With RPBE on rescaled r2SCAN geometries, we obtain for a pair of substitutional F and S atoms on the Cu sublattice of Cu in Fm-3m (108-site supercell, 2.91 Å apart, on lattice sites 2.53 Å apart, sharing no host neighbours) (remark: the same calculation in r2SCAN missed its lab check on indium's pairs in Cu and Ag) a binding energy E_b (positive values indicate an attractive interaction) of 0.388 eV. With PBEsol on rescaled r2SCAN geometries, we obtain for the Mn_Al–Mn_Al defect pair in Al in Fm-3m (108-site supercell, 2.86 Å apart, on lattice sites 2.82 Å apart, sharing 4 host neighbours, parallel moments) (remark: the same calculation in r2SCAN missed its lab check on indium's pairs in Cu and Ag; takes r2SCAN's k-mesh correction, which is too large for this functional; may not be converged with the k-mesh) a binding energy E_b (positive values indicate an attractive interaction) of -0.029 eV.